Calculated properties

hexagonal Li3P, +2% biaxial strain in the (11-20) plane; r²SCAN; electron effective mass: 0.32 m_0
zinc-blende ZnS [F-43m]; WC; electron effective mass: 0.17 m_0 [observed: electron mass 0.34 m_e (cubic)]